rev-vdW-DF2 gives a single niobium adatom on the clean tantalum-terminated (0001) surface of θ-TaN a distance to the nearest Ta atom (at its lowest site) of 2.68 Å, a height above the clean surface's outermost atom (at its lowest site) of 2.02 Å, a Bader charge (at its lowest site) of -0.04 e and a magnitude of its Hirshfeld spin moment (at its lowest site) of 0.86 μB.

r²SCAN+rVV10 predicts that a single Cu adatom on Ta(110) with Sb in a quarter of its top layer (remark: the added element's arrangement is assumed) has a distance to the nearest Ta atom (at the easiest hop's saddle) of 2.45 Å, a height above the clean surface's outermost atom (at the easiest hop's saddle) of 1.36 Å, a Bader charge (at the easiest hop's saddle) of -0.34 e and a magnitude of its Hirshfeld spin moment (at the easiest hop's saddle) of 0.00 μB.

r²SCAN+rVV10 predicts that a single Mo adatom on Cu(111) with Ta in a quarter of its top layer (remark: functionals disagree on its spin; the added element's arrangement is assumed) has a distance to the nearest Ta atom (at the easiest hop's saddle) of 2.28 Å, a height above the clean surface's outermost atom (at the easiest hop's saddle) of 1.73 Å, a Bader charge (at the easiest hop's saddle) of 0.20 e and a magnitude of its Hirshfeld spin moment (at the easiest hop's saddle) of 1.91 μB.